| compound | space group | case | method | remark | result |
|---|---|---|---|---|---|
| +2 charged peroxide defect (self-trapped holes) in amorphous indium gallium zinc oxide (In:Ga:Zn = 1:4:1) | - | on atoms within a few Å of an O site at the top of the valence band, originally bonded to Ga at 1.84 Å, Zn at 2.04 Å, Ga at 2.18 Å, In at 2.27 Å | DD-PBE0 | a learned potential made the glass; not checked against measurements, and a related check on crystals missed; a single hole may be bound too weakly; one site in one model; includes a lasting rearrangement of the glass | effective U parameter (correlation energy) -0.30 eV |
| freestanding HfO2 membrane with (010) faces and 12 cation layers, derived from the polar oIII polymorph (Pca2_1) | - | polar along c, both faces bare | r2SCAN+rVV10 | not checked against measurements | surface energy per unit area (mean of both faces) 2.3 J/m^2; energy with respect to the bulk monoclinic (P21/c) phase 363.8 meV per cation; energy of the parent bulk crystal relative to the bulk monoclinic (P21/c) phase 44.8 meV per cation; abs. face-to-face vacuum-level offset 0.00 eV |
| gas-phase DEA reaction CHCl2I + e⁻ → CHClI⁻ + Cl | - | - | r2SCAN-D4//ωB97X-D3(BJ) | not checked against measurements | 0 K thermochemical limit for the reaction 1.43 eV |
| near-interface H interstitial at SiO2 on GaN(1-100) | - | 5.7 Å into the GaN from interface 1, bonded to 1 Ga + 1 N at charge +1, bonded to 3 Ga at charge -1 | HSE06 | one site in one model; this method missed its lab check | defect transition level (+1/-1) above E_V of GaN 2.77 eV; trap level (+1/-1) below E_C of GaN 0.44 eV; (+1/-1) charge transition level above the VBM of amorphous SiO2 3.66 eV; E_CBM(a-SiO2) − ε(+1/-1) 3.81 eV |
| aqueous Si(OH)3-BH3⁻ | - | before any attack on the bond shown by the dash | ωB97M-V/SMD//B3LYP-D4 | - | Si-B Wiberg bond order (bond to the leaving group) 0.97; IAO atomic charge at the Si centre 1.61 e; charge of the departing B atom in the intrinsic atomic orbital basis -0.82 e; E_HOMO -9.027 eV; E_LUMO (possibly a diffuse state) 0.814 eV |
| Al adatom at a close-packed Mo(110) step | - | - | RPBE | the same calculation in r2SCAN+rVV10 missed its lab check on metal adatoms | atomic adsorption energy at the ascending step edge, relative to the free atom (negative if bound) -4.246 eV |
| gaseous GaMe2(iPr) | - | name: isopropyldimethylgallium | ωB97X-D3(BJ) | - | ZPVE 4.479 eV |
| amorphous Zn2SiO4 network | - | reaction Zn-O + H2O → Zn-OH + H-O of one molecule with one Zn-O bond, for the bond with the lowest-energy transition state found | r2SCAN on r2SCAN+rVV10 geometries | barely checked against measurements; a learned potential made the glass; probably about 0.2 eV too low, to judge by coupled cluster on molecules; the search is unsure in glasses with a metal; the molecule may have easier ways to react; the attacked bond doesn't fully break; includes the molecule's move from another atom, where it may react more easily | E_TS − E(lowest state of the molecule beside the bond) 0.26 eV |
| electron-induced loss of a singly charged hydrogen cation from gas-phase CHBr3 leaving neutral CBr3 and 2 free electrons | - | - | r2SCAN-D4//ωB97X-D3(BJ) | - | 0 K thermochemical limit for the reaction 17.33 eV |
| formation of [Au(C5H7O2)(H2O)] from [Au(H2O)2]⁺ and C5H7O2⁻ in aqueous solution with loss of H2O | - | ligand, in any protonation state: acetylacetonate | r2SCAN-D4/SMD//B3LYP-D4 with 12 explicit outer waters | the same calculation in ωB97M-V/SMD missed its lab check; the method's mean absolute error on like measurements is 1.9 log units | log K for binding at 25 °C 11.0 |
| N vacancy in the near-interface region of Si3N4 on polar-face GaN | - | interface 1, GaN (0001) (Ga face)/amorphous Si3N4, d = 1.2 Å into the Si3N4, site bonded to 1 Ga + 2 Si atoms | HSE06 | one site in one model | net spin magnetic moment in charge state +2 1 μ_B; minimum Si-Ga distance across the vacancy (q = +2) 2.97 Å; maximum Hirshfeld spin moment on a single atom (Si), charge state +2 0.34 μ_B |
| neutral F atom interacting with a neutral In atom in vacuum | - | lowest-energy state found, with respect to the isolated atoms | scalar-relativistic Hartree-Fock | not checked against measurements | potential energy of interaction with the atoms 0.5 Å apart 887.8 eV; potential energy of interaction with the atoms 0.6 Å apart 496.6 eV; potential energy of interaction with the atoms 0.7 Å apart 292.8 eV; potential energy of interaction with the atoms 0.8 Å apart 179.6 eV; potential energy of interaction with the atoms 0.9 Å apart 113.8 eV; potential energy of interaction with the atoms 1 Å apart 73.60 eV |
| OH adsorbed on Rh(211) already carrying 7.5 O adatoms per square nanometre | - | periodic surface cell of 1.07 square nanometres | optB88-vdW//rev-vdW-DF2 | the same calculation in rev-vdW-DF2 missed its lab check on clean surfaces | formation energy with H2O(g) and H2(g) as reference states -0.09 eV; change in adsorbate binding energy from the clean surface (positive = weakened, negative = strengthened) 0.53 eV |
| [Hf(C4H3O6)(OH)3(H2O)]²⁻ anion in water | - | octahedral, singlet, ligand bound by 1 alcohol O and 1 carboxyl O, protonated at alcohol O; ligand, in any protonation state: L-tartrate | B3LYP-D4/C-PCM with 12 explicit outer waters | - | mean bond length from Hf to the ligand's alcohol O 2.074 Å; average distance from hafnium to the coordinated carboxyl oxygen 2.254 Å; Hf–O(H) bond length (avg.) 2.046 Å; average Hf–O distance to the coordinated water molecules 2.291 Å; total number of HBs donated to the outer solvating waters 3; number of solute–outer water hydrogen bonds with the solute as acceptor 10 |
| diamond cubic Si | Fd-3m | Ir on Si's site, neutral, 1 unpaired electron | r2SCAN + T-matrix and Boltzmann transport | this method missed its lab check; leaves out scattering by the defect's spin or reorientation; rough, as its electronic state depends on the k-points | lattice thermal conductivity at 300 K for a defect concentration of 1 × 10¹⁷ cm⁻³ 162 W/(m K); κ_ph (T = 300 K, n_def = 1 × 10¹⁸ cm⁻³) 147 W/(m K); phonon contribution to the thermal conductivity at 300 K with 1 × 10¹⁹ defects per cm³ 106 W/(m K); phononic thermal conductivity at 300 K with 1 × 10²⁰ defects per cubic centimeter 46.6 W/(m K) |
| gas-phase reaction SnMe3(iPr) → SnMe3 + iPr | - | - | r2SCAN-D4//PBE0-D3(BJ) | - | bond dissociation energy at 298 K (as an enthalpy) 226.8 kJ/mol |
| Ni5Al3 | Cmmm | native aluminum interstitial, with off-site displacement of a single Ni atom, b axis longer than a | LAK + defect scattering theory | not checked against measurements; less reliable, as a host atom has left its site; may depend on the cell's size | direction-averaged residual resistivity per atomic percent in the dilute limit 51.8 μΩ cm per at.% |
| the gas-phase dissociative ionization e⁻ + Zn(OtBu)2 → Zn(OtBu)⁺ + OtBu + 2 e⁻ | - | - | B2GP-PLYP-D3(BJ)//ωB97X-D3(BJ) | not checked against measurements | 0 K thermochemical limit for the reaction 11.76 eV |
| a-InGaZnO4 (6.9 OH/nm²) | - | surface O atom (bonded to Ga and In, and to In of the adsorbate; 0.5 Å below the adsorbate-free surface's top heavy atom) beside the adsorbed product of the step O-H* + In(acac)3 → O-In(acac)2* + Hacac, adsorption density 0.86 nm⁻² | HSE06 ΔSCF on r2SCAN+rVV10 geometries | its lab check passed, but had no case like this; one small patch, and a learned potential made the glass; the surface is metastable, as it has a lower form; the product may have lower forms | O 1s core-electron binding energy (CEBE) from the adsorbate-free substrate's vacuum level on a scale anchored to one measured line 534.74 eV; O 1s CLS relative to the substrate component 0.21 eV |
| aqueous silicon nitride etch step in which water breaks the Si-N bond of the model cluster SiF3-N(SiH3)2 with the help of F⁻ | - | microsolvated by 3 extra waters, 1 mol/L etchant, associative route | PBE0-D3(BJ)/SMD//B3LYP-D4 | this method missed its lab check; ωB97M-V's Si-N barriers are far below those from measured etch rates | ΔG‡(25 °C, largest rise from reactants or any earlier minimum, incl. off-path) 63.6 kJ/mol; log₁₀(k_TST/s⁻¹) per bond (25 °C, [etchant] = 1 M) 1.6 |
| O vacancy–NH complex near the amorphous SiO2/amorphous InGaZnO4 interface (model 2) | - | 6.6 Å deep in a-InGaZnO4, measured from interface 1 | TASK | one site in one model; one charge is only metastable; the glass itself may hold the carrier; the passivant doesn't stay bonded at the defect; the same calculation in HSE06 missed its lab check | (+2/+1) charge transition level above the VBM of amorphous InGaZnO4 -0.40 eV |
| the aqueous oxidation of the Si-Si bond of Si(OH)3-SiH2OH (a cluster model of silicon) by HO2⁻ | - | 3 further explicit waters, etchant at 1 mol/L, an alternative to the lowest path found, multistep oxidation | r2SCAN-D4/SMD//B3LYP-D4 | this method missed its lab check | overall free-energy barrier ΔG‡ (25 °C, largest climb from the reactants or any earlier minimum) 30.9 kJ/mol |
| GaAs | - | cadmium substituting for gallium, q = -1, n_def = 1 × 10²⁰ cm⁻³, no scattering by free carriers | r2SCAN + T-matrix and Boltzmann transport | this method missed its lab check on dopants that give free carriers; the defect's scattering is probably a little low | κ_L at 200 K 38.5 W/(m K); κ_L at 400 K 20.8 W/(m K); κ_L at 600 K 14.3 W/(m K) |
| a-SiO2 (4.1 OH/nm²) | - | bis(ethylcyclopentadienyl)ruthenium adsorbed on a full inhibitor layer of butylphosphonic acid (bound by BuPO3H2 + OH* → PC4H10O3* + H2O; 3.4 per nm²), 1.45 nm² surface unit cell, gas-phase pressure of 10 Pa | transition-state theory on rev-vdW-DF2//r2SCAN+rVV10 | not checked against measurements; one patch of a glass that a learned potential made; the slab has a lower form; with estimated vibrations | log10 θ_mol,eq (fractional, non-reactive) at 250 °C -8.3 |
| beta-Si3N4 | - | antimony substituting for nitrogen, ground-state configuration in each charge state | r²SCAN | not checked against measurements | minimum principal component of the elastic dipole tensor for q = 0 (positive = expansive) 8.2 eV; P_2 (q = 0), elastic dipole tensor eigenvalue with P_1 ≤ P_2 ≤ P_3 (positive for expansion) 26.4 eV; maximum eigenvalue of the elastic dipole tensor P_ij for q = 0 (positive = expansive) 41.1 eV |
| clean Ir(111) surface after uptake of 11.8 N atoms/nm² | - | in-plane supercell area: 0.76 nm2 | r2SCAN+rVV10 | - | broken backbonds per supercell 0.0 |
| B20 CoSi | - | hafnium substituting for cobalt | r²SCAN | not checked against measurements | lowest eigenvalue of the elastic dipole tensor (positive for lattice expansion) 23.1 eV; intermediate principal elastic dipole component (sign convention: positive = expansive) 23.1 eV; largest principal value of the elastic dipole tensor (positive for lattice expansion) 29.7 eV |
| OSG (SiCOH) with one methyl group per three Si atoms (modeled as Si30C10O55H30) | - | reaction Si-O + HCl → Si-Cl + H-O of one molecule with one Si-O bond, one scissile bond of 1.62 Å selected for a low-lying transition state, with 4 O around the target Si and 2 Si around the leaving O, whose other bond is at 122° to it | PBE0-D3(BJ) on r2SCAN+rVV10 geometries | the same calculation in r2SCAN+rVV10 missed its lab check on reaction energies; the glass is a bond-switching model | ΔE_r with respect to the isolated gas molecule and the empty glass host (exothermic if < 0) 0.19 eV |
| CH3NCH* on Si-terminated TaSi2(10-12) | - | - | rev-vdW-DF2 | - | q_ads (Bader) -1.68 e; adsorbate-induced work function change, one adsorbate per 1.53 nm² -0.35 eV; highest-frequency harmonic mode of the adsorbate 3015 cm⁻¹ |
| rutile TiO2 with 2 Sc for Ti and 1 Mo for Ti in 8 formula units | - | lowest arrangement found, stress-free, space group Imm2, the ideal rutile cell's axes a ≤ b | r2SCAN+rVV10 | not checked against measurements; undoped rutile TiO2 comes out much too soft; includes local shifts around the defects | mean Ti polar displacement ⟨u_a⟩ 0.042 Å; average b-axis polar displacement of titanium atoms 0.042 Å; mean Ti polar displacement along the c axis 0.000 Å |
| Ti_2 cluster on graphene | - | not reacted with the substrate | r2SCAN+rVV10 | this method missed its lab check | energy of the heaped or upright form less the flat-lying form 1.18 eV |
| gas-phase ion-pair formation e⁻ + GaMe2F → GaMeF⁺ + CH3⁻ + e⁻ | - | - | ωB97M-V//ωB97X-D3(BJ) | not checked against measurements | 0 K thermochemical limit for the reaction 10.42 eV |